Q: What does SevenNet-0 (machine-learned potential) give for LaPdAlGaGe in C2?
A: The energy of mixing from LaPdGa2Ge and LaPdAl2Ge in the Imm2 structure is 6.817 meV/atom.